Calculations on Ca₂ZnCoSi₄O₁₂ (C2) with HSEsol (remark: doubtful: it includes the strain energy of another functional's geometry) yield an energy of mixing from CaCoSi2O6 and CaZnSi2O6 in the C2/c structure of 2.910 meV/atom.